Q: What does r2SCAN give for SrTiO3 [P4mm]?
A: The ε_∞ (isotropic average) is 5.526 and the polarization-averaged long-wavelength refractive index is 2.351.
In experiments on SrTiO3 (cubic, Pm-3m), the refractive index is 2.38 (at 656.3 nm). In experiments on SrTiO3 (perovskite, Pm-3m), the electronic permittivity is 5.2.